With DFT (r2SCAN), we obtain for a (010)-oriented In2B2As3Sb surface (Cm, monoclinic) (3.7 Å film) a surface formation energy of 0.3 J/m2.

Calculations on Zr4H3F (I-42m, tetragonal) with DFT (r2SCAN) (remark: doubtful: the cell and its end members may not have kept one structure) yield a mixing energy relative to ZrH and ZrF in the P42/mmc structure of -13.24 meV atom⁻¹.

Calculations on PbSn3Cs4Br12 (I4/m, tetragonal) with DFT (r2SCAN) yield a harmonic average of the effective mass of holes over crystal directions of 0.126 m₀ and a mixing energy relative to CsPbBr3 and CsSnBr3 in the P4/mbm structure of 1.240 meV atom⁻¹.

Calculations on Al4AgNi7Ti4 (P-43m, cubic) with DFT-PBEsol yield a N(E) within ~0.4 eV of EF of 0.735 states/eV per atom and a highest Gamma-point phonon wavenumber of the calculated cell of 362.2 cm^-1.

Calculations on Ca3Ir2Ga (R-3c) with rev-vdW-DF2 yield a N(E) within ~0.4 eV of EF of 0.508 states/eV per atom.

With LDA (VWN), we obtain for Ir3In7 (Im-3m) a calculated occupied-unoccupied gap of 0.000 eV.

With DFT-PBEsol, we obtain for Ta substituting for Hf in Hf2NbMo3 (R-3m) (1 in 8) an energy of substitution of 0.4 eV.

With HISS, we obtain for a Cl substitutional on P in Pt5MgP (P4/mmm, tetragonal) (1 in 4) a N(E) within ~0.4 eV of EF of 0.286 states/eV per atom.

Calculations on a Cd substitutional on Cu (site 3 of 3) in Zn4Cu3Ag (P4/mmm, tetragonal) (1 in 12) with r2SCAN+D3(BJ)-ATM yield a N(E) within ~0.4 eV of EF of 0.241 states/eV per atom.

With SOGGA, we obtain for BaSr3Sn2Te6 (P1) (remark: doubtful: it includes the strain energy of another functional's geometry) a mixing energy relative to Ba2SnTe3 and Sr2SnTe3 in the C2/c structure of 6.299 meV atom⁻¹.

With DFT (r2SCAN), we obtain for the (11-20) surface of TaWMo2C4 (P3m1) (5.8 Å film) a surface formation energy of 3.5 J/m2.

Calculations on Ru4Ca4BC3 (I4mm, tetragonal) with PET-MAD-S 1.6 (machine-learned potential) yield a formation energy from the elements of -0.1 eV atom⁻¹.

With BEEF-vdW, we obtain for Pt3S3TeSe2 (Cm, monoclinic) a volume of 23 Å^3/atom.

Calculations on Pd3Ni (I4/mmm) with DFT (LDA) yield a total magnetic moment per atom of 0.4 μ_B/atom.

With HISS, we obtain for a neutral vacant Co site (next to 11 Co and 1 Rh) in Co8Rh (I4/mmm, tetragonal) (27-atom cell) (remark: doubtful: the cells may be in different spin or electronic states, so their differences needn't come from the stated change) a N(E) within ~0.4 eV of EF of 0.184 states/eV per atom, a spin polarization around the Fermi energy of 11.42 %, a net spin magnetisation per cell of 48.41 μ_B and a largest on-site spin moment of 2.244 μ_B.

Calculations on the (11-20) surface of PdNiIn2Bi (P3m1) (4.5 Å film) with DFT-PBEsol yield a N(E) within ~0.2 eV of EF of 0.708 states/eV per atom.

With r2SCAN+SOC, we obtain for Zr substituting for Al in WAl12 (Im-3) (1 in 24) an energy of substitution of 0.0 eV.

Calculations on In2Te5(I) with r2SCAN+D3(BJ) yield a calculated largest eigenvalue gap in the neighborhood of the Fermi level of 1.087 eV and a calculated occupied-unoccupied gap of 1.087 eV.

With DFT (LDA), we obtain for Au2SnF8 (P-1, triclinic) a calculated direct band gap of 1.395 eV.

Calculations on ordered Ba0.5Sr0.5BiCuS3 (Amm2, orthorhombic) with optPBE-vdW yield a strong-absorption onset (α = 10 μm⁻¹) of 2.137 eV, an optical reflectance for 589 nm light of 34.06 %, a refractive index at 589 nm of 3.745, an extinction coefficient k at 589 nm of 0.451, a refractive index at 193 nm of 1.521 and an extinction coefficient k at 193 nm of 1.934.

With MACE-MPA-0 (machine-learned potential), we obtain for Ni3AgSn2Sb (Cm) a formation energy from the elements of -0.1 eV atom⁻¹.

Calculations on Cl substituting for S (next to 3 Sn) in HfSn3S2Se6 (Pm) (1 in 8) with SOGGA (remark: doubtful: it includes the strain energy of another functional's geometry) yield an energy of substitution of -1.0 eV.

Calculations on a Sb substitutional on Se in AlNaSe2 (C2/c, monoclinic) (1 in 16) with revTPSS yield a net spin magnetisation per cell of 1 μ_B and a largest on-site spin moment of 0.282 μ_B.

With PET-MAD-S 1.6 (machine-learned potential), we obtain for InZnAuBa (R3m, rhombohedral) a minimum optical phonon frequency ω_min at the Γ point (imaginary modes negative) of 68.33 cm^-1.